[HISS] near-interfacial V_O defect with one N atom added, a-SiO2 on a-InGaZnO4, d_int = 1.3 Å (in a-InGaZnO4, from interface #1) (remark: one site in one model; a lower structure may be missing; the passivant doesn't stay bonded at the defect; includes a wider rearrangement of the stack; an unsure charge correction; not checked against measurements): energy required to remove the N atom to a free atom, with the Fermi level at the VBM of amorphous InGaZnO4 = 9.52 eV, detachment energy of nitrogen as a free atom when the Fermi level lies at midgap of amorphous InGaZnO4 = 4.20 eV
[r²SCAN] near-interfacial V_O defect with one N atom added, a-Al2O3 on a-InGaZnO4, d_int = 1.2 Å (in a-Al2O3, from interface #1) (remark: one site in one model; includes a wider rearrangement of the stack; a lower state of another sort isn't counted; a lower structure may be missing; the passivant doesn't stay bonded at the defect; an unsure charge correction; not checked against measurements): energy required to remove the N atom to a free atom, with the Fermi level at the VBM of amorphous InGaZnO4 = 2.67 eV
[HSE06] V_O–N pair near the Al2O3/Al0.25Ga0.75N(0001) heterointerface, 0.8 Å from the Ga-face Al0.25Ga0.75N (0001) interface (interface 1) into the amorphous Al2O3 (remark: one site in one model; a nearby site is lower; a lower state of another sort isn't counted; a lower structure may be missing; not checked against measurements): detachment energy of nitrogen as a free atom, with the charge state staying at +2 = 2.25 eV, BE w.r.t. free N atom (positive = bound, midgap E_F in Al0.25Ga0.75N) = 4.04 eV